the aqueous cleavage of the Si-N bond of SiF3-N(SiH3)2 (a cluster model of silicon nitride) by NH2O⁻, 3 further explicit waters, etchant at 1 mol/L, associative path; ωB97M-V/SMD//B3LYP-D4 (remark: this method missed its lab check; the change with temperature is unreliable; rough, as its top isn't a saddle; ωB97M-V's Si-N barriers are far below those from measured etch rates); Gibbs free energy of activation ΔG‡ at 80 °C for the greatest climb from the reactants or any previously reached minimum 279.6 kJ/mol; log10 of the Eyring rate constant per bond (s⁻¹) at 80 °C and 1 M etchant -28.5